Relaxed structures from a DFT study of interstitial O near the interface of amorphous HfO2 on amorphous Al2O3

They can include metastable forms and reference structures, such as a clean host or a free molecule. Learned potentials proposed many of the starting structures, and made any amorphous part.

A periodic cell (Al52Hf40O159, charge -1, net moment 1 μB), relaxed in r2SCAN:
251
Lattice="11 0 0 0 11 0 0 0 23.3476" pbc="T T T"
Al 3.312 7.18 0.022
O 0.769 4.539 0.142
Hf 0.052 6.578 0.258
Hf 1.219 9.517 0.325
O 2.449 0.185 0.53
Hf 4.719 2.329 0.45
O 9.693 3.102 0.5
O 3.763 5.475 0.529
O 7.094 7.303 0.638
Hf 8.202 1.849 0.812
Hf 4.515 10.005 0.976
Hf 8.058 8.988 1.107
O 1.754 7.627 1.17
O 10.013 8.219 1.169
O 4.426 7.847 1.329
O 8.596 10.993 1.489
O 7.489 5.017 1.556
O 1.002 1.949 1.669
Hf 5.37 5.857 1.841
O 5.083 3.788 1.95
O 6.293 9.853 1.859
O 4.41 1.178 2.017
O 10.195 5.64 2.004
Hf 0.081 3.78 2.133
O 0.86 9.888 2.329
O 7.056 1.782 2.6
O 3.423 9.941 2.653
Hf 2.346 0.736 2.753
O 1.653 4.444 3.011
Hf 2.874 8.006 3.088
Hf 10.634 8.405 3.156
O 8.409 9.061 3.193
Hf 8.436 5.268 3.288
O 3.892 6.293 3.321
Hf 7.332 10.92 3.424
O 9.535 3.47 3.483
O 6.596 6.47 3.49
Hf 5.275 2.632 3.645
O 1.131 7.229 3.694
O 3.454 1.848 4.117
O 9.379 6.964 4.155
O 7.085 3.995 4.316
O 1.24 0.846 4.434
O 8.954 0.588 4.456
O 4.495 4.222 4.605
Hf 2.597 5.137 4.601
Hf 7.434 7.932 4.742
O 6.437 9.778 4.892
Hf 8.365 2.533 5.015
O 3.159 8.524 4.981
O 10.712 9.198 4.98
O 6.434 1.547 5.082
Hf 10.719 0.146 5.478
O 1.881 3.473 5.509
Hf 5.672 5.547 5.65
O 7.687 6.072 5.81
O 5.705 7.584 5.84
O 4.178 0.216 5.955
O 9.97 5.033 6.04
O 1.251 6.01 6.015
Hf 10.442 7.125 6.048
Hf 2.618 1.587 6.082
Hf 4.553 9.231 6.129
O 10.24 2.116 6.182
O 8.59 8.514 6.254
O 3.764 5.888 6.415
O 1.359 10.996 6.813
O 8.031 3.168 6.868
Hf 0.569 4.054 6.926
O 4.281 2.791 6.962
Hf 5.562 1.182 7.189
O 0.833 8.173 7.283
O 9.809 10.624 7.382
O 7.623 0.81 7.45
O 6.186 4.934 7.521
Hf 8.358 5.08 7.466
Hf 7.834 9.82 7.502
Hf 2.451 6.898 7.624
O 5.791 10.088 7.748
O 1.572 2.394 7.769
O 9.63 6.81 7.861
O 3.626 8.634 7.919
Hf 9.281 1.828 8.102
O 1.659 5.096 8.284
Hf 0.549 9.893 8.284
O 3.705 0.64 8.412
O 10.053 3.831 8.381
Hf 4.791 3.948 8.621
O 5.754 2.242 8.979
O 10.906 0.843 9.333
O 4.08 5.864 9.321
O 8.232 9.156 9.276
Hf 2.161 1.514 9.488
O 8.223 5.522 9.504
Hf 4.236 9.974 9.535
O 8.404 2.484 9.723
O 1.831 7.122 9.733
O 1.986 10.242 9.714
O 3.138 3.355 9.804
Hf 9.285 7.323 9.827
O 10.764 8.879 9.971
O 5.751 8.47 10.104
Hf 2.135 5.121 10.249
Hf 9.434 4.049 10.43
O 5.921 10.974 10.451
O 0.607 3.918 10.646
O 5.593 3.973 10.834
O 3.65 0.967 10.949
Hf 4.654 7.005 10.876
Hf 5.498 1.886 11.04
O 10.373 6.154 11.007
O 3.489 8.704 11.102
Hf 7.276 9.639 11.086
Hf 1.456 8.524 11.187
Hf 10.571 0.363 11.307
O 1.314 1.52 11.495
O 8.286 7.868 11.49
O 8.595 0.111 11.643
O 9.939 2.441 11.756
O 3.168 5.907 11.928
O 8.291 4.498 12.099
Al 6.541 4.657 12.113
O 6.159 6.406 12.107
Al 0.59 3.108 12.231
O 0.385 9.884 12.346
O 6.946 2.06 12.486
Al 2.869 1.405 12.595
Al 8.659 1.669 12.844
Al 10.614 6.221 12.764
O 1.103 7.229 12.782
O 4.541 1.932 13.006
Al 7.451 7.353 13.012
O 6.805 9.113 13.029
O 0.194 4.621 13.211
O 1.974 2.915 13.37
O 2.463 10.885 13.384
O 10.263 0.871 13.516
O 8.989 6.423 13.618
Al 2.735 6.516 13.594
O 6.592 4.341 13.911
O 3.54 8.084 13.93
Al 8.432 4.559 14.009
Al 5.951 1.914 14.06
Al 0.615 10.639 14.071
O 8.875 2.844 14.209
O 4.386 5.768 14.44
O 6.843 0.536 14.615
Al 3.17 9.765 14.568
Al 1.46 4.053 14.727
O 6.739 7.184 14.746
Al 6.702 9.828 14.663
Al 10.336 2.06 15.032
O 1.936 5.787 15.044
Al 4.901 7.457 14.981
O 1.457 9.317 15.131
O 10.272 9.685 15.057
Al 5.386 4.564 15.207
O 0.88 1.073 15.28
O 5.1 9.362 15.336
O 5.317 2.774 15.544
O 10.906 3.714 15.571
O 3.518 0.147 15.714
O 8.078 9.181 15.66
O 8.495 5.183 15.808
Al 8.267 7.278 15.835
O 2.514 3.255 15.988
Al 2.372 1.432 16.074
O 10.081 7.118 16.137
O 9.478 1.183 16.267
Al 0.261 8.533 16.284
Al 9.208 10.391 16.44
Al 10.322 5.217 16.474
O 4.28 7.217 16.647
Al 2.372 6.253 16.816
O 5.899 4.961 16.914
Al 4.47 10.346 17.014
O 1.653 7.838 17.237
Al 5.594 2.328 17.267
Al 7.674 4.755 17.377
O 0.822 5.464 17.37
O 7.302 2.904 17.461
O 7.424 7.119 17.46
O 10.5 9.753 17.515
Al 8.532 1.668 17.62
O 5.503 0.648 17.685
Al 5.64 7.552 17.74
O 2.648 1.61 17.783
Al 2.594 3.437 17.797
O 8.083 10.968 17.769
O 9.631 4.492 18.004
O 3.252 5.172 17.97
O 5.535 9.257 17.977
O 2.987 10.096 18.109
O 4.501 3.17 18.464
Al 4.973 4.975 18.501
Al 2.154 8.678 18.669
Al 6.745 10.345 18.699
O 1.221 3.528 18.976
Al 0.228 5.028 19.038
O 7.634 5.171 19.135
Al 2.753 0.518 19.23
O 9.211 2.096 19.163
O 5.383 6.604 19.18
Al 10.742 10.389 19.169
Al 7.988 7.048 19.302
O 0.914 0.647 19.497
O 7.541 8.905 19.514
Al 8.848 3.89 19.616
O 9.686 7.051 19.58
O 0.737 9.035 19.683
O 3.092 7.938 19.938
O 1.106 6.285 19.98
O 6.747 0.446 20.187
Al 1.048 2.282 20.207
O 2.795 1.974 20.335
O 5.372 4.468 20.312
Al 4 3.225 20.409
O 9.516 10.784 20.373
Al 8.323 1.293 20.545
Al 0.026 7.623 20.468
O 3.85 10.639 20.495
O 10.299 4.283 20.565
Al 2.695 6.332 20.77
O 7.87 3.062 20.875
Al 5.747 6.126 21.003
O 2.989 4.552 21.12
O 7.278 7.028 21.072
Al 4.012 8.893 21.147
Al 7.248 8.776 21.234
Al 5.309 0.339 21.295
O 5.093 2.275 21.451
O 5.665 9.401 21.639
Al 6.417 3.517 21.661
O 4.336 6.991 21.722
O 0.506 2.433 21.904
Al 9.596 10.628 22.119
O 0.107 8.158 22.196
O 8.556 1.033 22.316
Al 10.401 3.899 22.348
O 6.398 5.124 22.433
O 1.95 6.379 22.423
O 8.408 9.346 22.453
O 9.455 5.589 22.724
O 3.125 8.99 22.773
Al 2.519 4.592 22.897
O 0.119 10.989 22.887
O 5.187 0.431 23.066
O 2.846 2.83 23.24
Al 1.373 1.57 23.278
O 6.66 2.74 23.307
Al 7.781 5.806 23.304

A periodic cell (Al52Hf40O159), relaxed in r2SCAN:
251
Lattice="11 0 0 0 11 0 0 0 23.3476" pbc="T T T"
Al 3.3 7.202 0.061
O 0.757 4.558 0.155
Hf 0.032 6.594 0.287
Hf 1.21 9.549 0.342
O 2.44 0.21 0.529
Hf 4.713 2.336 0.461
O 9.675 3.116 0.517
O 3.752 5.496 0.553
O 7.055 7.303 0.65
Hf 8.184 1.862 0.832
Hf 4.505 10.033 1.032
Hf 8.019 8.995 1.137
O 1.717 7.653 1.203
O 9.952 8.206 1.185
O 4.407 7.864 1.371
O 8.566 10.988 1.481
O 7.475 5.014 1.564
O 0.994 1.967 1.674
Hf 5.366 5.87 1.863
O 4.4 1.165 2.017
O 5.072 3.787 1.955
O 10.18 5.638 2.004
O 6.259 9.851 1.967
Hf 0.079 3.788 2.142
O 0.798 9.939 2.313
O 7.046 1.774 2.601
O 3.363 9.945 2.673
Hf 2.338 0.761 2.761
O 1.648 4.458 3.026
Hf 2.866 7.996 3.13
Hf 10.62 8.442 3.152
O 8.399 9.07 3.221
Hf 8.434 5.264 3.293
O 3.891 6.284 3.346
O 9.532 3.465 3.473
O 6.603 6.473 3.501
Hf 7.335 10.933 3.492
Hf 5.292 2.628 3.647
O 1.105 7.267 3.734
O 3.476 1.84 4.127
O 9.387 6.956 4.139
O 7.086 3.982 4.319
O 8.995 0.611 4.428
O 1.262 0.852 4.447
O 4.516 4.21 4.618
Hf 2.622 5.092 4.621
Hf 7.485 7.908 4.772
Hf 8.393 2.54 5.012
O 3.187 8.513 5.009
O 10.708 9.214 4.975
O 6.462 1.512 5.052
O 6.638 9.807 5.133
Hf 10.741 0.146 5.476
O 1.896 3.435 5.516
Hf 5.689 5.536 5.656
O 7.704 6.038 5.804
O 5.728 7.581 5.831
O 4.207 0.179 5.95
O 9.979 4.972 5.987
O 1.279 5.964 6.021
Hf 10.484 7.083 6.009
Hf 2.643 1.562 6.095
O 10.259 2.11 6.183
Hf 4.564 9.2 6.195
O 8.683 8.412 6.283
O 3.787 5.86 6.441
O 1.376 10.973 6.815
O 8.028 3.133 6.872
Hf 0.567 4.018 6.92
O 4.297 2.762 6.95
Hf 5.578 1.156 7.183
O 0.851 8.152 7.27
O 7.629 0.783 7.429
Hf 7.826 9.791 7.39
O 9.814 10.612 7.365
O 6.202 4.922 7.529
Hf 8.384 5.04 7.458
Hf 2.457 6.862 7.64
O 1.588 2.37 7.772
O 9.722 6.697 7.836
O 5.785 10.076 7.805
O 3.634 8.602 7.942
Hf 9.289 1.785 8.084
O 1.628 5.079 8.302
Hf 0.558 9.867 8.274
O 3.709 0.627 8.419
O 10.058 3.782 8.373
Hf 4.787 3.944 8.61
O 5.77 2.227 8.954
O 8.249 9.066 9.161
O 10.928 0.821 9.331
O 4.044 5.846 9.304
Hf 2.165 1.503 9.496
O 8.266 5.466 9.495
Hf 4.249 9.952 9.542
O 8.433 2.414 9.728
O 1.838 7.122 9.733
O 2.01 10.203 9.707
O 3.131 3.346 9.811
Hf 9.365 7.26 9.77
O 10.77 8.878 9.978
O 5.752 8.421 10.089
Hf 2.094 5.107 10.256
Hf 9.447 3.977 10.431
O 5.936 10.935 10.472
O 0.61 3.824 10.626
O 5.579 3.985 10.761
Hf 4.668 6.948 10.867
O 3.662 0.954 10.958
Hf 5.521 1.863 10.979
O 10.471 6.098 10.967
Hf 7.328 9.558 10.959
O 3.52 8.677 11.142
Hf 1.477 8.528 11.175
Hf 10.542 0.377 11.289
O 8.319 7.764 11.392
O 1.329 1.475 11.531
O 8.585 0.062 11.626
O 9.935 2.388 11.814
O 3.158 5.916 11.937
O 8.327 4.527 12.103
Al 6.573 4.573 12.053
O 6.179 6.34 12.1
Al 0.605 3.065 12.231
O 6.992 2.219 12.331
O 0.457 9.938 12.335
Al 2.921 1.421 12.589
Al 10.646 6.193 12.733
O 1.1 7.245 12.791
Al 8.566 1.525 12.937
Al 7.517 7.295 12.942
O 6.983 9.07 12.926
O 4.615 1.893 13.012
O 0.256 4.601 13.197
O 2.017 2.897 13.365
O 2.547 10.888 13.448
O 10.22 0.81 13.573
O 9.045 6.399 13.609
Al 2.712 6.548 13.595
O 6.55 4.204 13.887
Al 6.083 2.119 13.973
Al 8.443 4.537 13.991
O 3.438 8.131 14.039
Al 0.672 10.727 13.997
O 8.865 2.827 14.218
O 7.148 0.667 14.266
O 4.406 5.807 14.419
Al 3.613 9.877 14.414
Al 6.899 9.935 14.46
Al 1.474 4.04 14.707
O 6.782 7.147 14.689
Al 4.96 7.497 14.916
O 5.279 9.448 14.942
Al 10.329 2.055 15.022
O 1.943 5.776 15.043
O 10.402 9.559 15.009
O 0.912 1.081 15.244
Al 5.363 4.572 15.199
O 0.921 9.317 15.191
O 5.335 2.751 15.545
O 10.919 3.701 15.562
O 8.109 9.249 15.597
O 8.472 5.127 15.79
Al 8.21 7.339 15.821
O 3.467 10.995 15.81
O 2.529 3.228 15.987
Al 2.38 1.407 16.085
O 9.979 7.086 16.216
O 9.534 1.172 16.301
Al 10.275 5.171 16.466
Al 0.12 8.405 16.535
Al 9.192 10.403 16.451
O 4.351 7.338 16.582
Al 2.324 6.259 16.788
O 5.879 4.946 16.909
Al 5.588 2.394 17.288
O 1.668 7.874 17.256
Al 4.321 10.485 17.273
Al 7.655 4.74 17.359
O 0.765 5.527 17.353
O 7.39 7.176 17.439
O 7.307 2.907 17.47
Al 8.553 1.689 17.631
O 10.408 9.725 17.573
O 8.035 0.008 17.73
Al 5.634 7.625 17.736
O 5.458 0.734 17.761
O 2.659 1.582 17.799
Al 2.617 3.434 17.794
O 3.24 5.213 17.905
O 5.494 9.34 17.936
O 9.622 4.46 18.002
O 2.878 10.128 18.252
O 4.455 3.217 18.468
Al 4.946 5.026 18.496
Al 2.106 8.667 18.748
Al 6.733 10.386 18.706
O 1.222 3.568 18.935
Al 0.214 5.061 19.028
O 7.625 5.192 19.104
O 9.211 2.092 19.184
O 5.358 6.653 19.162
Al 10.694 10.416 19.222
Al 2.663 0.567 19.34
Al 7.965 7.06 19.281
O 0.837 0.707 19.528
O 7.511 8.928 19.485
Al 8.836 3.902 19.615
O 9.675 7.045 19.551
O 0.677 9.046 19.71
O 1.096 6.318 19.981
O 3.072 7.964 19.99
O 6.729 0.469 20.196
Al 0.969 2.373 20.218
O 5.344 4.506 20.305
O 2.726 2.042 20.362
Al 3.968 3.263 20.435
O 9.458 10.778 20.403
Al 10.978 7.622 20.502
Al 8.302 1.313 20.568
O 10.313 4.264 20.555
O 3.802 10.689 20.559
Al 2.674 6.361 20.816
O 7.845 3.085 20.862
Al 5.731 6.156 21.012
O 7.265 7.053 21.041
O 2.963 4.587 21.141
Al 7.238 8.799 21.22
Al 3.993 8.922 21.194
Al 5.299 0.356 21.318
O 5.067 2.298 21.456
O 5.654 9.425 21.604
Al 6.4 3.537 21.668
O 4.327 7.012 21.749
O 0.478 2.459 21.931
O 0.068 8.163 22.213
Al 9.557 10.639 22.158
O 8.536 1.059 22.329
Al 10.381 3.918 22.374
O 6.397 5.146 22.422
O 1.933 6.409 22.455
O 8.367 9.355 22.471
O 9.44 5.595 22.718
O 3.124 9.007 22.813
Al 2.508 4.613 22.927
O 0.103 10.998 22.879
O 5.209 0.431 23.09
Al 1.364 1.594 23.283
O 6.648 2.758 23.307
O 2.842 2.851 23.25
Al 7.77 5.81 23.324

A periodic cell (Al52Hf40O159, charge +2), relaxed in r2SCAN:
251
Lattice="11 0 0 0 11 0 0 0 23.3476" pbc="T T T"
Al 3.31 7.161 0.014
O 0.758 4.515 0.15
Hf 0.06 6.552 0.223
Hf 1.196 9.489 0.342
Hf 4.697 2.305 0.435
O 9.678 3.087 0.516
O 3.759 5.455 0.535
O 2.429 0.158 0.565
O 7.112 7.254 0.644
Hf 8.18 1.847 0.809
Hf 4.514 9.993 0.964
O 10.077 8.242 1.143
Hf 8.079 8.934 1.08
O 1.753 7.594 1.174
O 4.42 7.835 1.328
O 8.598 10.982 1.489
O 7.496 4.978 1.581
O 0.982 1.923 1.684
Hf 5.373 5.83 1.823
O 6.324 9.829 1.776
O 4.416 1.177 2.024
O 5.082 3.771 1.956
O 10.215 5.674 2.038
Hf 0.075 3.762 2.125
O 0.929 9.811 2.384
O 7.093 1.779 2.658
O 3.488 9.944 2.695
Hf 2.353 0.712 2.753
O 1.676 4.365 3.006
Hf 2.913 8.009 3.061
Hf 10.698 8.252 3.126
O 8.443 9.01 3.164
Hf 8.443 5.265 3.31
O 3.934 6.295 3.329
Hf 7.387 10.876 3.327
O 9.544 3.484 3.523
O 6.607 6.455 3.51
Hf 5.281 2.635 3.643
O 1.229 7.113 3.689
O 3.474 1.825 4.146
O 9.417 6.955 4.211
O 1.25 0.853 4.447
O 7.086 3.988 4.352
O 8.954 0.549 4.482
Hf 2.574 5.176 4.537
O 4.49 4.22 4.593
Hf 7.449 7.944 4.731
O 6.318 9.746 4.676
Hf 8.379 2.51 5.021
O 3.182 8.481 5.005
O 10.771 9.126 4.951
O 6.437 1.584 5.192
Hf 10.731 0.081 5.424
O 1.877 3.545 5.57
Hf 5.713 5.556 5.581
O 7.739 6.067 5.787
O 5.729 7.583 5.849
O 1.291 6.071 6.018
Hf 4.642 9.3 5.973
O 4.171 0.28 6.124
Hf 2.622 1.667 6.063
Hf 10.461 7.196 6.103
O 10.28 2.071 6.166
O 10.032 5.089 6.158
O 8.549 8.644 6.242
O 3.798 5.82 6.441
O 1.46 0.021 6.813
O 8.086 3.155 6.906
O 4.314 2.823 7.002
Hf 0.628 4.16 7.021
Hf 5.675 1.256 7.162
O 0.853 8.237 7.302
O 9.944 10.616 7.391
O 6.231 5.054 7.529
Hf 8.382 5.094 7.478
Hf 2.552 6.968 7.495
O 7.745 0.783 7.568
Hf 7.97 9.804 7.684
O 5.899 10.099 7.688
O 1.598 2.445 7.846
O 3.659 8.716 7.813
O 9.528 6.935 7.889
Hf 9.447 1.79 8.049
Hf 0.736 10.001 8.278
O 10.049 3.807 8.429
O 1.439 5.443 8.408
Hf 4.818 4.063 8.562
O 3.906 0.81 8.747
O 5.99 2.432 8.883
O 3.851 6.133 9.247
O 0.031 0.797 9.368
Hf 4.369 9.914 9.354
O 8.648 9.275 9.474
Hf 2.217 1.717 9.641
O 8.331 5.469 9.571
O 3.141 3.628 9.681
O 2.152 10.348 9.789
Hf 9.365 7.199 9.903
O 1.626 7.606 9.877
O 5.969 8.425 9.946
O 8.877 2.133 9.989
O 0.319 8.314 9.952
Hf 2.067 5.269 10.303
O 0.805 3.721 10.532
Hf 9.553 3.992 10.529
O 5.891 10.929 10.454
O 5.569 4.057 10.743
Hf 5.594 1.906 10.82
Hf 4.756 7.067 10.821
O 10.535 5.966 11.019
O 3.731 8.798 11.077
Hf 7.33 9.608 11.106
Hf 10.187 0.88 11.282
O 3.718 1.591 11.265
O 8.418 7.838 11.545
Hf 1.665 9.133 11.476
O 1.297 1.443 11.625
O 8.261 0.287 11.783
O 3.293 5.994 11.88
O 8.224 4.327 12.03
O 10.98 10.148 12.035
O 10.18 2.716 12.124
Al 6.508 4.662 12.078
O 6.227 6.433 12.051
Al 0.885 3.187 12.242
O 1.525 7.366 12.62
O 6.446 2.097 12.655
Al 2.762 1.275 12.758
Al 10.579 6.182 12.815
Al 7.497 7.296 13.024
O 6.854 9.078 13.008
O 0.658 4.796 13.073
O 2.158 10.395 13.183
Al 8.117 1.331 13.329
O 2.279 2.965 13.354
O 0.287 7.715 13.374
O 4.239 0.646 13.644
O 8.943 6.205 13.562
Al 2.949 6.538 13.616
O 9.826 0.73 13.67
O 6.55 4.514 13.866
Al 0.304 10.667 13.882
Al 8.32 4.49 14.034
O 3.645 8.194 13.963
Al 5.618 1.566 14.177
O 8.622 2.773 14.314
Al 3.63 10.007 14.288
O 7.005 0.485 14.499
O 4.451 5.866 14.454
Al 1.532 4.11 14.685
Al 6.848 9.727 14.678
O 0.907 1.2 14.818
O 6.771 7.295 14.765
Al 10.232 2.109 14.914
O 2.031 5.835 15.032
Al 4.948 7.548 15.048
Al 5.388 4.579 15.167
O 10.828 3.816 15.307
O 5.202 9.513 15.317
O 10.808 9.691 15.257
O 5.209 2.774 15.418
O 8.227 9.187 15.633
O 8.408 5.158 15.821
O 3.075 10.802 15.775
Al 8.195 7.322 15.937
Al 2.193 1.337 16.04
O 2.391 3.188 15.983
O 9.962 7.066 16.192
O 9.692 1.215 16.341
Al 10.232 5.173 16.434
Al 9.338 10.414 16.386
Al 0.052 8.439 16.493
O 4.314 7.332 16.681
Al 2.292 6.258 16.793
O 5.85 4.881 16.895
Al 4.337 10.308 17.033
O 1.627 7.917 17.136
Al 5.519 2.376 17.194
O 0.737 5.492 17.312
O 5.329 0.702 17.386
O 7.258 2.841 17.377
Al 7.632 4.65 17.36
O 7.345 7.169 17.507
Al 8.545 1.664 17.581
O 8.028 10.989 17.615
O 2.503 1.542 17.742
O 10.338 9.654 17.657
Al 2.546 3.383 17.778
Al 5.602 7.62 17.841
O 9.605 4.38 17.95
O 3.2 5.168 17.883
O 5.511 9.332 18.045
O 2.947 10.07 18.203
O 4.412 3.158 18.425
Al 4.902 4.973 18.468
Al 2.115 8.649 18.682
Al 6.852 10.282 18.691
O 1.178 3.538 18.94
Al 0.178 5.04 19.009
O 7.629 5.131 19.09
O 9.149 2.064 19.156
O 5.313 6.575 19.193
Al 10.698 10.368 19.244
Al 2.684 0.506 19.258
Al 8.009 6.988 19.289
O 0.854 0.637 19.544
O 9.727 6.902 19.509
O 7.629 8.879 19.509
Al 8.838 3.853 19.609
O 0.698 8.993 19.691
O 1.131 6.263 19.935
O 3.077 7.921 19.936
O 6.712 0.446 20.106
Al 0.996 2.307 20.198
O 2.751 1.992 20.296
O 5.368 4.434 20.279
Al 3.982 3.209 20.396
O 9.458 10.783 20.401
Al 8.279 1.286 20.548
O 10.295 4.245 20.548
Al 0.014 7.559 20.452
O 3.791 10.651 20.538
Al 2.697 6.315 20.769
O 7.868 3.059 20.898
Al 5.724 6.098 20.995
O 7.267 6.993 21.023
O 2.992 4.538 21.121
Al 3.984 8.899 21.14
Al 7.246 8.739 21.218
Al 5.289 0.321 21.264
O 5.076 2.253 21.435
O 5.662 9.39 21.575
Al 6.395 3.5 21.651
O 4.326 6.978 21.727
O 0.48 2.411 21.914
Al 9.558 10.629 22.144
O 0.081 8.095 22.167
O 8.49 1.012 22.328
Al 10.383 3.871 22.344
O 6.38 5.108 22.433
O 1.94 6.35 22.419
O 8.401 9.31 22.443
O 9.449 5.547 22.726
O 3.109 8.974 22.78
Al 2.512 4.567 22.895
O 0.092 10.96 22.906
O 5.164 0.413 23.047
O 2.824 2.803 23.237
Al 1.349 1.546 23.285
O 6.633 2.734 23.315
Al 7.781 5.743 23.317
